Relaxed structures from a DFT study of these cases:
- tricarbonyl(trimethylenemethane)ruthenium adsorbed on a full inhibitor layer of 1-hexene (bound by BuCHCH2 → C6H11* + ½ H2; 2.7 per nm²) on bare Cu(111)
- the reaction Ru(tmm)(CO)3 → Ru(tmm)(CO)2* + CO* (Ru(tmm)(CO)3 = tricarbonyl(trimethylenemethane)ruthenium) at a full inhibitor layer of 1-hexene (bound by BuCHCH2 → C6H11* + ½ H2; 2.7 per nm²) on bare Cu(111)
- tricarbonyl(trimethylenemethane)ruthenium adsorbed on a full inhibitor layer of 1-hexene (bound by BuCHCH2 → C6H11* + ½ H2; 2.7 per nm²), less one molecule per cell, on bare Cu(111)
- the reaction Ru(tmm)(CO)3 → Ru(tmm)(CO)2* + CO* (Ru(tmm)(CO)3 = tricarbonyl(trimethylenemethane)ruthenium) at a full inhibitor layer of 1-hexene (bound by BuCHCH2 → C6H11* + ½ H2; 2.7 per nm²), less one molecule per cell, on bare Cu(111)

They can include metastable forms and reference structures, such as a clean host or a free molecule. Learned potentials proposed many of the starting structures, and made any amorphous part.

A slab (C31Cu108H50O3Ru), relaxed in r2SCAN+rVV10 with the first 54 atoms held:
193
Lattice="13.0813 0 0 -6.5407 11.3288 0 0 0 27.5" pbc="T T F"
Cu 2.907 0 6
Cu 7.267 0 6
Cu 11.628 0 6
Cu 0.727 1.259 6
Cu 5.087 1.259 6
Cu 9.448 1.259 6
Cu -1.454 2.518 6
Cu 2.907 2.518 6
Cu 7.267 2.518 6
Cu 0.727 3.776 6
Cu 5.087 3.776 6
Cu 9.448 3.776 6
Cu -1.454 5.035 6
Cu 2.907 5.035 6
Cu 7.267 5.035 6
Cu -3.634 6.294 6
Cu 0.727 6.294 6
Cu 5.087 6.294 6
Cu -1.454 7.553 6
Cu 2.907 7.553 6
Cu 7.267 7.553 6
Cu -3.634 8.811 6
Cu 0.727 8.811 6
Cu 5.087 8.811 6
Cu -5.814 10.07 6
Cu -1.453 10.07 6
Cu 2.907 10.07 6
Cu 1.454 0 8.055
Cu 5.814 0 8.055
Cu 10.174 0 8.055
Cu -0.727 1.259 8.055
Cu 3.634 1.259 8.055
Cu 7.994 1.259 8.055
Cu 1.454 2.518 8.055
Cu 5.814 2.518 8.055
Cu 10.174 2.518 8.055
Cu -0.727 3.776 8.055
Cu 3.634 3.776 8.055
Cu 7.994 3.776 8.055
Cu -2.907 5.035 8.055
Cu 1.454 5.035 8.055
Cu 5.814 5.035 8.055
Cu -0.727 6.294 8.055
Cu 3.634 6.294 8.055
Cu 7.994 6.294 8.055
Cu -2.907 7.553 8.055
Cu 1.454 7.553 8.055
Cu 5.814 7.553 8.055
Cu -5.087 8.811 8.055
Cu -0.727 8.811 8.055
Cu 3.634 8.811 8.055
Cu -2.907 10.07 8.055
Cu 1.454 10.07 8.055
Cu 5.814 10.07 8.055
Cu 6.539 1.235 10.093
Cu 10.899 1.242 10.078
Cu 2.174 1.262 10.104
Cu -0.011 2.51 10.075
Cu 4.327 2.505 10.097
Cu 8.723 2.518 10.109
Cu 6.541 3.774 10.091
Cu 10.864 3.763 10.116
Cu -0.004 5.025 10.075
Cu 4.329 5.032 10.1
Cu -2.186 6.278 10.073
Cu 2.176 6.268 10.104
Cu 6.54 6.256 10.093
Cu -4.358 7.548 10.095
Cu 4.357 7.543 10.075
Cu 0 7.57 10.105
Cu -2.202 8.796 10.1
Cu 2.153 8.798 10.113
Cu 6.552 8.812 10.117
Cu 4.36 10.062 10.069
Cu -2.19 11.306 10.073
Cu 2.148 11.318 10.103
Cu 6.557 11.29 10.11
Cu 2.193 3.768 10.156
Cu 8.698 5.002 10.167
Cu -4.379 10.035 10.153
Cu 0.018 10.062 10.151
Cu 5.062 3.764 12.042
Cu 2.907 -0.001 12.087
Cu 5.06 1.247 12.069
Cu 9.462 1.229 12.091
Cu 0.686 1.252 12.083
Cu 7.249 2.51 12.075
Cu 11.619 2.485 12.116
Cu 0.669 3.76 12.091
Cu -1.457 5.022 12.101
Cu -3.613 6.293 12.092
Cu 0.701 6.278 12.088
Cu 5.06 6.304 12.1
Cu -1.45 7.52 12.097
Cu 2.912 7.549 12.101
Cu 7.254 7.519 12.066
Cu 5.077 8.801 12.09
Cu -1.478 10.062 12.078
Cu 2.943 10.061 12.068
Cu 5.076 11.318 12.115
Cu 7.275 0.047 12.264
Cu 2.858 2.469 12.279
Cu 9.476 3.732 12.304
Cu 2.894 5.078 12.283
Cu 7.206 5.062 12.264
Cu -3.608 8.754 12.259
Cu 0.737 8.766 12.292
Cu 7.232 10.083 12.319
H 7.362 2.899 14.245
C 7.334 0.105 14.342
H 1.131 3.723 14.318
C 7.909 3.846 14.306
H -1.069 4.557 14.297
C 7.135 5.032 14.342
C -3.722 8.74 14.309
C 2.845 2.469 14.418
C 2.226 3.732 14.361
C 9.312 3.765 14.434
C 2.832 5.016 14.372
C 0.967 8.911 14.428
H 2.969 9.7 14.424
C -4.55 9.907 14.401
H -0.841 10.051 14.352
C 0.251 10.121 14.359
H -4.019 10.863 14.382
H 4.679 1.379 14.544
H 4.88 3.117 14.53
H -3.146 5.833 14.5
H 6.673 7.867 14.507
C 7.145 9.966 14.531
H 6.661 0.899 14.645
H 2.165 1.645 14.63
H 6.086 4.937 14.601
H 2.18 5.843 14.637
H 5.284 8.922 14.578
H 8.359 0.241 14.672
H 9.693 2.77 14.664
H 7.609 5.927 14.732
H -4.157 7.811 14.662
H 0.377 8.034 14.681
H 2.889 7.978 14.712
H -2.698 8.87 14.652
H 6.724 10.95 14.726
H 3.844 5.11 14.754
C 4.253 2.314 14.936
C 2.386 8.926 14.945
C 6.303 8.793 14.965
C 10.051 4.907 15.085
O 10.844 0.45 15.336
C -1.549 4.652 15.288
H -1.056 6.729 15.599
H -1.403 3.684 15.781
H 9.587 5.114 16.063
H 0.21 5.617 16.131
C -0.871 5.76 16.074
C 11.113 0.8 16.393
C 4.353 2.288 16.469
C 6.212 8.603 16.489
C 2.468 9.181 16.459
H 0.762 2.286 16.627
H 4.548 0.145 16.702
H 2.879 0.715 16.731
H 5.468 7.82 16.682
H 3.519 9.323 16.727
H 1.955 10.121 16.69
H 5.392 2.477 16.761
H 7.9 7.273 16.801
H 3.756 3.109 16.88
H 5.813 9.52 16.935
C 3.897 0.955 17.046
H -4.785 8.981 16.987
H -1.26 5.819 17.095
H 2.377 7.101 17.062
H 0.815 7.923 17.098
C 7.523 8.232 17.168
C 1.882 8.05 17.292
H -5.7 11.262 17.351
C 0.355 2.541 17.6
H 0.279 3.599 17.819
H 3.91 0.957 18.137
Ru 11.597 1.369 18.149
H 7.388 8.14 18.248
C 0.442 0.24 18.31
C 10.381 2.846 18.254
O 9.689 3.753 18.335
H 2.006 8.243 18.359
C 0.514 1.619 18.679
C 10.506 0.095 19.069
H -6.094 10.814 19.087
O 3.346 10.646 19.636
C -0.184 1.961 19.879
H -0.269 3.006 20.153
H -0.195 1.251 20.696

A slab (C31Cu108H50O3Ru), relaxed in r2SCAN+rVV10 with the first 54 atoms held:
193
Lattice="13.0813 0 0 -6.5407 11.3288 0 0 0 27.5" pbc="T T F"
Cu 2.907 0 6
Cu 7.267 0 6
Cu 11.628 0 6
Cu 0.727 1.259 6
Cu 5.087 1.259 6
Cu 9.448 1.259 6
Cu -1.454 2.518 6
Cu 2.907 2.518 6
Cu 7.267 2.518 6
Cu 0.727 3.776 6
Cu 5.087 3.776 6
Cu 9.448 3.776 6
Cu -1.454 5.035 6
Cu 2.907 5.035 6
Cu 7.267 5.035 6
Cu -3.634 6.294 6
Cu 0.727 6.294 6
Cu 5.087 6.294 6
Cu -1.454 7.553 6
Cu 2.907 7.553 6
Cu 7.267 7.553 6
Cu -3.634 8.811 6
Cu 0.727 8.811 6
Cu 5.087 8.811 6
Cu -5.814 10.07 6
Cu -1.453 10.07 6
Cu 2.907 10.07 6
Cu 1.454 0 8.055
Cu 5.814 0 8.055
Cu 10.174 0 8.055
Cu -0.727 1.259 8.055
Cu 3.634 1.259 8.055
Cu 7.994 1.259 8.055
Cu 1.454 2.518 8.055
Cu 5.814 2.518 8.055
Cu 10.174 2.518 8.055
Cu -0.727 3.776 8.055
Cu 3.634 3.776 8.055
Cu 7.994 3.776 8.055
Cu -2.907 5.035 8.055
Cu 1.454 5.035 8.055
Cu 5.814 5.035 8.055
Cu -0.727 6.294 8.055
Cu 3.634 6.294 8.055
Cu 7.994 6.294 8.055
Cu -2.907 7.553 8.055
Cu 1.454 7.553 8.055
Cu 5.814 7.553 8.055
Cu -5.087 8.811 8.055
Cu -0.727 8.811 8.055
Cu 3.634 8.811 8.055
Cu -2.907 10.07 8.055
Cu 1.454 10.07 8.055
Cu 5.814 10.07 8.055
Cu 6.537 1.236 10.093
Cu 10.899 1.242 10.078
Cu 2.174 1.262 10.105
Cu -0.011 2.51 10.075
Cu 4.326 2.505 10.102
Cu 8.721 2.518 10.111
Cu 6.539 3.773 10.092
Cu 10.863 3.762 10.118
Cu -0.005 5.024 10.076
Cu 4.332 5.031 10.1
Cu -2.187 6.277 10.074
Cu 2.177 6.267 10.104
Cu 6.54 6.256 10.094
Cu -4.359 7.548 10.096
Cu 4.358 7.543 10.076
Cu -0.001 7.57 10.105
Cu -2.202 8.796 10.101
Cu 2.153 8.798 10.113
Cu 6.552 8.812 10.117
Cu 0.017 10.061 10.149
Cu 4.361 10.061 10.069
Cu -2.189 11.306 10.074
Cu 2.148 11.318 10.102
Cu 6.557 11.29 10.109
Cu 2.193 3.766 10.156
Cu 8.697 5.002 10.168
Cu -4.378 10.036 10.155
Cu 5.059 3.76 12.048
Cu 2.909 -0.001 12.091
Cu 5.058 1.25 12.076
Cu 9.462 1.228 12.089
Cu 0.685 1.25 12.081
Cu 7.248 2.509 12.079
Cu 11.619 2.485 12.115
Cu 0.671 3.76 12.092
Cu -1.458 5.021 12.103
Cu -3.615 6.291 12.094
Cu 0.702 6.278 12.085
Cu 5.06 6.305 12.102
Cu -1.45 7.518 12.097
Cu 2.912 7.548 12.1
Cu 7.254 7.517 12.068
Cu 5.078 8.801 12.091
Cu -1.478 10.061 12.077
Cu 2.943 10.061 12.068
Cu 5.076 11.318 12.115
Cu 7.272 0.045 12.253
Cu 2.858 2.463 12.297
Cu 9.475 3.732 12.307
Cu 2.901 5.075 12.275
Cu 7.201 5.059 12.262
Cu -3.608 8.752 12.257
Cu 0.738 8.765 12.292
Cu 7.232 10.082 12.318
H 7.381 2.849 14.232
C 7.29 0.097 14.326
C 2.187 3.736 14.34
H 1.093 3.778 14.274
C 7.906 3.808 14.302
H -1.104 4.594 14.294
C 7.103 4.976 14.336
C -3.726 8.733 14.307
H -0.85 10.003 14.344
C 2.744 2.445 14.433
C 9.307 3.756 14.442
C 2.851 4.99 14.359
C 0.983 8.907 14.432
H 2.968 9.737 14.411
C -4.545 9.906 14.396
C 0.24 10.098 14.353
H -4.01 10.86 14.376
H -3.21 5.838 14.527
H 6.658 7.874 14.526
C 7.149 9.971 14.523
H 6.59 0.874 14.612
H 2.013 1.66 14.627
H 4.841 2.901 14.603
H 6.053 4.846 14.58
H 2.239 5.847 14.624
H 5.281 8.943 14.599
H 8.306 0.265 14.67
H 9.711 2.768 14.661
H 3.864 5.032 14.749
H 7.545 5.878 14.747
H -4.171 7.807 14.658
H 0.413 8.016 14.683
H 2.923 8.014 14.703
H -2.702 8.854 14.651
H 6.734 10.958 14.716
H 4.449 1.21 14.81
C 2.403 8.952 14.937
C 6.302 8.809 14.977
C 4.101 2.222 15.052
C 10.019 4.91 15.101
O 10.877 0.496 15.318
C -1.573 4.694 15.289
H -1.115 6.784 15.551
H -1.4 3.738 15.796
C -0.911 5.83 16.047
H 9.557 5.092 16.086
H 0.174 5.706 16.1
C 11.22 0.834 16.359
C 2.494 9.213 16.45
H 0.782 2.56 16.545
C 6.227 8.64 16.504
C 4.107 2.407 16.575
H 6.207 2.929 16.741
H 5.463 7.884 16.719
H 3.546 9.365 16.709
H 1.974 10.149 16.682
H 3.725 3.405 16.813
H 7.884 7.268 16.8
H 5.867 9.576 16.945
H 5.876 1.21 16.967
H 3.405 1.695 17.022
H -4.756 8.965 16.978
H 1.096 0.18 17.097
H -1.294 5.904 17.069
H 2.417 7.131 17.052
H 0.854 7.951 17.114
C 5.496 2.216 17.169
C 7.536 8.237 17.169
C 1.924 8.079 17.291
C 0.404 2.715 17.549
H 0.254 3.746 17.845
C 0.726 0.391 18.095
Ru 11.784 1.36 18.104
H 5.492 2.359 18.251
C 10.475 2.741 18.32
H 7.411 8.15 18.251
O 9.725 3.597 18.441
H 2.066 8.271 18.356
C 0.7 1.744 18.554
H -5.708 10.92 18.818
C 4.302 11.297 19.02
O 3.772 10.452 19.582
C 0.042 1.948 19.806
H -0.113 2.961 20.154
H 0.13 1.188 20.572

A slab (C24Cu108H44), relaxed in r2SCAN+rVV10 with the first 54 atoms held:
176
Lattice="13.0813 0 0 -6.5407 11.3288 0 0 0 25" pbc="T T F"
Cu 2.907 0 6
Cu 7.267 0 6
Cu 11.628 0 6
Cu 0.727 1.259 6
Cu 5.087 1.259 6
Cu 9.448 1.259 6
Cu -1.454 2.518 6
Cu 2.907 2.518 6
Cu 7.267 2.518 6
Cu 0.727 3.776 6
Cu 5.087 3.776 6
Cu 9.448 3.776 6
Cu -1.454 5.035 6
Cu 2.907 5.035 6
Cu 7.267 5.035 6
Cu -3.634 6.294 6
Cu 0.727 6.294 6
Cu 5.087 6.294 6
Cu -1.454 7.553 6
Cu 2.907 7.553 6
Cu 7.267 7.553 6
Cu -3.634 8.811 6
Cu 0.727 8.811 6
Cu 5.087 8.811 6
Cu -5.814 10.07 6
Cu -1.453 10.07 6
Cu 2.907 10.07 6
Cu 1.454 0 8.056
Cu 5.814 0 8.056
Cu 10.174 0 8.056
Cu -0.727 1.259 8.056
Cu 3.634 1.259 8.056
Cu 7.994 1.259 8.056
Cu 1.454 2.518 8.056
Cu 5.814 2.518 8.056
Cu 10.174 2.518 8.056
Cu -0.727 3.776 8.056
Cu 3.634 3.776 8.056
Cu 7.994 3.776 8.056
Cu -2.907 5.035 8.056
Cu 1.454 5.035 8.056
Cu 5.814 5.035 8.056
Cu -0.727 6.294 8.056
Cu 3.634 6.294 8.056
Cu 7.994 6.294 8.056
Cu -2.907 7.553 8.056
Cu 1.454 7.553 8.056
Cu 5.814 7.553 8.056
Cu -5.087 8.811 8.056
Cu -0.727 8.811 8.056
Cu 3.634 8.811 8.056
Cu -2.907 10.07 8.056
Cu 1.454 10.07 8.056
Cu 5.814 10.07 8.056
Cu 6.537 1.237 10.093
Cu 10.9 1.242 10.077
Cu 2.174 1.264 10.104
Cu -0.012 2.512 10.076
Cu 4.326 2.507 10.1
Cu 8.722 2.517 10.111
Cu 6.541 3.775 10.092
Cu 10.863 3.761 10.118
Cu -0.006 5.026 10.076
Cu 4.333 5.033 10.099
Cu -2.189 6.278 10.072
Cu 2.175 6.269 10.104
Cu 6.542 6.256 10.095
Cu 4.358 7.544 10.075
Cu 8.722 7.548 10.096
Cu -0.001 7.571 10.103
Cu -2.204 8.796 10.101
Cu 2.154 8.799 10.113
Cu 6.553 8.812 10.12
Cu 0.015 10.062 10.145
Cu 4.361 10.061 10.07
Cu -2.19 11.308 10.075
Cu 2.147 11.318 10.104
Cu 6.557 11.292 10.109
Cu 2.193 3.769 10.155
Cu 8.699 5 10.169
Cu -4.379 10.037 10.152
Cu 5.065 3.762 12.047
Cu 2.909 0.003 12.089
Cu 9.464 1.223 12.09
Cu 0.687 1.257 12.08
Cu 5.056 1.253 12.075
Cu 7.247 2.51 12.079
Cu 11.619 2.486 12.117
Cu 0.668 3.766 12.091
Cu -1.465 5.025 12.104
Cu -3.615 6.29 12.097
Cu 0.698 6.28 12.088
Cu 5.065 6.308 12.101
Cu -1.453 7.516 12.095
Cu 7.253 7.52 12.075
Cu 2.914 7.552 12.1
Cu 5.08 8.801 12.096
Cu -1.48 10.06 12.075
Cu 2.944 10.062 12.071
Cu 5.075 11.319 12.117
Cu 7.268 0.046 12.254
Cu 2.858 2.469 12.292
Cu 9.474 3.726 12.316
Cu 2.906 5.08 12.27
Cu 7.209 5.065 12.264
Cu -3.612 8.752 12.255
Cu 0.739 8.766 12.284
Cu 7.232 10.084 12.317
H 7.367 2.844 14.215
C 7.246 0.113 14.328
C 2.215 3.8 14.33
C 7.932 3.779 14.297
H 1.122 3.865 14.269
C 7.176 4.981 14.336
C -3.766 8.763 14.301
H -0.88 10.006 14.316
C 0.21 10.11 14.337
H -4.007 10.898 14.323
C 2.743 2.496 14.421
H -1.076 4.24 14.355
C 2.903 5.038 14.357
C 0.96 8.921 14.415
C -4.562 9.955 14.362
C 9.326 3.661 14.453
H 2.924 9.794 14.451
C 7.135 10.055 14.503
H 6.535 0.882 14.602
H 1.992 1.736 14.638
H 9.682 2.649 14.645
H 4.854 2.9 14.591
H 6.126 4.889 14.599
H -3.078 5.706 14.601
H 2.311 5.908 14.623
H 8.254 0.29 14.693
H 3.921 5.059 14.734
H 7.659 5.863 14.744
H -4.232 7.851 14.66
H 0.393 8.029 14.667
H 6.617 7.966 14.656
H 2.921 8.063 14.679
H -2.743 8.868 14.657
H 5.254 9.057 14.655
H -6.331 11.058 14.684
H 4.414 1.223 14.824
C 2.373 8.977 14.942
C 4.093 2.249 15.047
C 6.276 8.938 15.035
C 10.093 4.756 15.149
C -1.514 4.448 15.344
H -0.9 6.509 15.409
H -1.4 3.526 15.925
C -0.768 5.597 16
H 9.632 4.936 16.134
H 0.304 5.398 16.078
C 2.431 9.178 16.465
C 4.096 2.458 16.566
C 6.218 8.902 16.572
H 6.216 2.884 16.735
H 3.464 9.399 16.746
H 1.837 10.06 16.728
H 3.763 3.478 16.784
H 7.893 7.576 16.948
H 5.461 8.165 16.861
H 5.857 9.873 16.931
H 5.804 1.187 16.984
H 3.356 1.788 17.016
H -1.145 5.795 17.008
H 2.51 7.072 16.977
H 0.885 7.757 17.03
H -4.767 9.288 16.995
C 5.471 2.211 17.171
C 1.936 7.965 17.241
C 7.538 8.565 17.249
H 5.47 2.369 18.251
H 2.033 8.118 18.317
H 7.425 8.563 18.336

A slab (C24Cu108H44), relaxed in r2SCAN+rVV10 with the first 54 atoms held:
176
Lattice="13.0813 0 0 -6.5407 11.3288 0 0 0 25" pbc="T T F"
Cu 2.907 0 6
Cu 7.267 0 6
Cu 11.628 0 6
Cu 0.727 1.259 6
Cu 5.087 1.259 6
Cu 9.448 1.259 6
Cu -1.454 2.518 6
Cu 2.907 2.518 6
Cu 7.267 2.518 6
Cu 0.727 3.776 6
Cu 5.087 3.776 6
Cu 9.448 3.776 6
Cu -1.454 5.035 6
Cu 2.907 5.035 6
Cu 7.267 5.035 6
Cu -3.634 6.294 6
Cu 0.727 6.294 6
Cu 5.087 6.294 6
Cu -1.454 7.553 6
Cu 2.907 7.553 6
Cu 7.267 7.553 6
Cu -3.634 8.811 6
Cu 0.727 8.811 6
Cu 5.087 8.811 6
Cu -5.814 10.07 6
Cu -1.453 10.07 6
Cu 2.907 10.07 6
Cu 1.454 0 8.056
Cu 5.814 0 8.056
Cu 10.174 0 8.056
Cu -0.727 1.259 8.056
Cu 3.634 1.259 8.056
Cu 7.994 1.259 8.056
Cu 1.454 2.518 8.056
Cu 5.814 2.518 8.056
Cu 10.174 2.518 8.056
Cu -0.727 3.776 8.056
Cu 3.634 3.776 8.056
Cu 7.994 3.776 8.056
Cu -2.907 5.035 8.056
Cu 1.454 5.035 8.056
Cu 5.814 5.035 8.056
Cu -0.727 6.294 8.056
Cu 3.634 6.294 8.056
Cu 7.994 6.294 8.056
Cu -2.907 7.553 8.056
Cu 1.454 7.553 8.056
Cu 5.814 7.553 8.056
Cu -5.087 8.811 8.056
Cu -0.727 8.811 8.056
Cu 3.634 8.811 8.056
Cu -2.907 10.07 8.056
Cu 1.454 10.07 8.056
Cu 5.814 10.07 8.056
Cu 2.173 1.241 10.109
Cu 6.54 1.22 10.107
Cu 10.896 1.249 10.078
Cu -0.008 2.508 10.071
Cu 4.346 2.504 10.079
Cu 8.71 2.505 10.077
Cu 2.178 3.789 10.123
Cu 6.532 3.764 10.077
Cu 10.896 3.767 10.084
Cu -0.008 5.04 10.079
Cu 4.335 5.023 10.122
Cu 8.724 5.033 10.107
Cu -2.207 6.278 10.115
Cu 2.198 6.276 10.145
Cu 6.55 6.296 10.096
Cu 0.021 7.575 10.122
Cu 4.356 7.551 10.084
Cu -2.188 8.794 10.07
Cu 2.181 8.782 10.134
Cu 6.563 8.794 10.142
Cu -4.376 10.061 10.091
Cu 0 10.056 10.091
Cu 4.338 10.056 10.104
Cu -2.222 11.32 10.109
Cu 2.169 11.313 10.095
Cu 6.534 11.301 10.095
Cu 8.711 7.516 10.16
Cu 11.599 0.006 12.117
Cu 5.067 1.242 12.1
Cu 0.666 1.295 12.083
Cu 9.448 1.264 12.106
Cu 2.898 2.489 12.119
Cu 7.259 2.484 12.116
Cu 11.608 2.505 12.135
Cu 5.093 3.734 12.101
Cu 9.449 3.719 12.098
Cu 0.68 3.762 12.096
Cu -1.452 5.005 12.123
Cu 7.253 4.975 12.083
Cu 0.688 6.289 12.095
Cu 5.106 6.287 12.058
Cu -1.453 7.55 12.094
Cu -3.618 8.815 12.083
Cu 5.083 8.844 12.108
Cu -1.494 10.066 12.061
Cu 2.962 7.543 12.2
Cu -5.813 10.101 12.192
Cu 2.905 10.083 12.164
Cu 0.706 11.31 12.177
Cu 2.89 4.952 12.311
Cu 9.485 6.225 12.286
Cu 7.241 7.561 12.257
Cu 0.735 8.845 12.254
Cu -3.696 11.308 12.258
C 1.17 10.166 14.007
C -4.603 10.668 14.08
H 0.738 11.19 14.108
H 7.637 5.166 14.232
C 3.227 7.195 14.202
H -5.646 10.342 14.224
C 2.518 5.956 14.324
C 8.184 6.116 14.296
C 7.391 7.309 14.293
H 1.427 6.029 14.354
C 9.572 6.012 14.437
H -0.667 9.061 14.425
H 2.192 10.255 14.392
C 3.085 4.686 14.461
H 5.162 5.251 14.479
H 4.26 7.209 14.538
H 2.671 8.068 14.519
H -3.936 9.901 14.473
H -1.66 11.262 14.467
H 1.329 1.359 14.616
H 9.953 5.003 14.58
H 6.362 7.174 14.619
H -2.933 8.079 14.559
C 2.161 0.656 14.678
H 4.893 3.536 14.683
H 2.397 3.877 14.698
H 7.848 8.196 14.719
H -1.626 6.945 14.815
C 0.344 9.227 14.799
C 4.497 4.522 14.961
C -2.686 7.123 15.038
C 3.285 1.046 15.319
C 4.501 0.194 15.475
H 3.318 2.046 15.739
H 5.859 1.813 15.828
C 0.657 8.598 15.949
H -2.302 10.555 15.93
H 6.515 0.234 16.213
C 5.614 0.848 16.285
H 2.62 9.394 16.293
H -0.102 7.936 16.358
C 4.582 4.701 16.483
H 6.589 5.512 16.609
C -2.87 7.256 16.558
H 6.526 3.753 16.699
H 4.109 5.653 16.748
H -3.933 7.401 16.778
C 1.874 8.773 16.796
H -2.357 8.167 16.887
H 3.987 3.919 16.966
C 6.014 4.67 17
H 2.347 7.798 16.975
H -2.88 5.147 17.075
H -1.28 5.885 17.106
C -2.336 6.058 17.331
C 5.25 1.033 17.753
H 4.335 1.618 17.871
H 1.131 10.405 17.999
H 6.04 4.724 18.09
H 5.081 0.063 18.23
C 1.543 9.404 18.161
H 6.045 1.542 18.301
H -2.428 6.209 18.407
H -0.415 8.526 18.538
H 2.479 9.536 18.711
C 0.573 8.579 18.998
H 0.936 7.555 19.123
H 0.448 9.012 19.992

A slab (C31Cu108H50O3Ru), relaxed in r2SCAN+rVV10 with the first 54 atoms held:
193
Lattice="13.0813 0 0 -6.5407 11.3288 0 0 0 27.5" pbc="T T F"
Cu 2.907 0 6
Cu 7.267 0 6
Cu 11.628 0 6
Cu 0.727 1.259 6
Cu 5.087 1.259 6
Cu 9.448 1.259 6
Cu -1.454 2.518 6
Cu 2.907 2.518 6
Cu 7.267 2.518 6
Cu 0.727 3.776 6
Cu 5.087 3.776 6
Cu 9.448 3.776 6
Cu -1.454 5.035 6
Cu 2.907 5.035 6
Cu 7.267 5.035 6
Cu -3.634 6.294 6
Cu 0.727 6.294 6
Cu 5.087 6.294 6
Cu -1.454 7.553 6
Cu 2.907 7.553 6
Cu 7.267 7.553 6
Cu -3.634 8.811 6
Cu 0.727 8.811 6
Cu 5.087 8.811 6
Cu -5.814 10.07 6
Cu -1.453 10.07 6
Cu 2.907 10.07 6
Cu 1.454 0 8.055
Cu 5.814 0 8.055
Cu 10.174 0 8.055
Cu -0.727 1.259 8.055
Cu 3.634 1.259 8.055
Cu 7.994 1.259 8.055
Cu 1.454 2.518 8.055
Cu 5.814 2.518 8.055
Cu 10.174 2.518 8.055
Cu -0.727 3.776 8.055
Cu 3.634 3.776 8.055
Cu 7.994 3.776 8.055
Cu -2.907 5.035 8.055
Cu 1.454 5.035 8.055
Cu 5.814 5.035 8.055
Cu -0.727 6.294 8.055
Cu 3.634 6.294 8.055
Cu 7.994 6.294 8.055
Cu -2.907 7.553 8.055
Cu 1.454 7.553 8.055
Cu 5.814 7.553 8.055
Cu -5.087 8.811 8.055
Cu -0.727 8.811 8.055
Cu 3.634 8.811 8.055
Cu -2.907 10.07 8.055
Cu 1.454 10.07 8.055
Cu 5.814 10.07 8.055
Cu 8.715 0.01 10.117
Cu 2.174 1.226 10.105
Cu 6.526 1.242 10.075
Cu -0.01 2.503 10.079
Cu 4.355 2.482 10.086
Cu 8.724 2.5 10.095
Cu 10.905 3.744 10.089
Cu 2.201 3.781 10.094
Cu 6.538 3.775 10.065
Cu -0.008 5.03 10.059
Cu 4.344 5.036 10.111
Cu 8.728 5.026 10.115
Cu -2.214 6.286 10.098
Cu 2.203 6.27 10.121
Cu 6.525 6.308 10.114
Cu 8.711 7.512 10.141
Cu 0.005 7.558 10.085
Cu 4.363 7.57 10.074
Cu -2.173 8.824 10.099
Cu 6.561 8.803 10.122
Cu 0.001 10.042 10.105
Cu -4.378 10.061 10.087
Cu 4.337 10.085 10.069
Cu -2.214 11.296 10.13
Cu 6.499 11.299 10.136
Cu 10.9 1.233 10.199
Cu 2.166 8.785 10.159
Cu 0.745 3.777 12.043
Cu 7.244 0.017 12.087
Cu 5.056 1.234 12.123
Cu 0.693 1.275 12.09
Cu 2.896 2.484 12.103
Cu 7.22 2.53 12.073
Cu 5.081 3.736 12.06
Cu 9.463 3.735 12.109
Cu 7.227 5.016 12.067
Cu -1.437 5.06 12.069
Cu 0.714 6.278 12.053
Cu 5.049 6.314 12.126
Cu -1.476 7.532 12.072
Cu -3.617 8.802 12.067
Cu 5.075 8.876 12.06
Cu 2.855 10.086 12.132
Cu 9.382 1.256 12.244
Cu -1.388 2.57 12.215
Cu 2.957 7.533 12.17
Cu 7.263 7.574 12.221
Cu -5.801 10.088 12.182
Cu -1.435 10.075 12.179
Cu 2.882 4.948 12.286
Cu 9.475 6.211 12.302
Cu 0.722 8.738 12.277
Cu -3.703 11.294 12.266
Cu 11.571 0.059 12.442
C 5.136 9.956 13.694
C 3.839 6.66 14.013
C 8.849 2.225 14.115
H 7.325 5.245 14.144
C -4.414 10.74 14.136
C -0.838 11.098 14.084
C -1.193 3.299 14.161
C 8.014 6.1 14.235
C -0.868 9.692 14.243
H -5.43 10.317 14.202
H 6.645 0.286 14.27
H 5.211 4.209 14.335
C 2.815 5.683 14.31
H 4.849 6.334 14.28
C 7.433 7.396 14.274
C 0.265 8.818 14.337
H 4.83 0.334 14.399
C 9.378 5.78 14.395
H 1.792 6.043 14.41
H 3.673 7.659 14.409
H -1.845 9.233 14.377
H 1.473 1.444 14.528
Ru 10.685 1.818 14.477
O 7.76 2.477 14.508
C 3.049 4.329 14.505
H 9.577 4.72 14.534
O -0.505 4.138 14.623
H 6.396 7.471 14.58
H -0.028 7.8 14.597
H -3.753 9.979 14.56
H 8.047 8.197 14.674
H 4.433 2.723 14.841
H 2.185 3.723 14.765
H 2.385 8.832 14.798
O 5.204 9.547 14.796
C 2.145 0.67 14.904
H -2.897 7.718 14.869
H 1.61 10.377 14.909
C 4.39 3.81 14.951
H -1.763 6.391 15.067
C 1.462 9.317 15.119
C -2.809 6.681 15.208
H 12.555 0.153 15.844
H 3.678 10.726 15.884
C 9.914 0.423 16.037
C 2.828 0.954 16.026
C 12.205 1.163 16.006
H -0.123 1.91 16.223
H 8.875 0.597 16.291
H -2.63 10.451 16.266
C 4.649 4.191 16.418
H 6.817 4.183 16.367
C 10.881 1.366 16.497
H 2.665 1.935 16.469
C 10.423 2.715 16.498
H 4.573 5.279 16.519
H 0.83 6.95 16.491
C 1.283 9.08 16.629
H 9.384 2.918 16.732
H -1.953 3.513 16.695
C -3.172 6.617 16.698
C 3.711 0.045 16.817
H 6.111 2.633 16.799
H 8.88 6.97 16.822
H 2.525 7.315 16.801
C 6.003 3.713 16.923
H 0.281 9.412 16.926
H 4.687 0.521 16.982
H 3.847 3.772 17.036
H -3.168 5.571 17.022
C 1.501 7.626 17.026
H -2.157 8.465 17.206
H 1.995 9.705 17.176
H -1.215 7.015 17.538
H -4.551 9.294 17.457
H -5.497 10.778 17.525
C -2.223 7.433 17.562
H 6.134 3.951 17.98
C -4.725 10.203 18.039
H 1.333 7.475 18.095
C -3.442 11.011 18.178
H -2.551 7.463 18.603
H 2.902 0.601 18.742
H -2.704 10.444 18.754
H -5.118 9.905 19.013
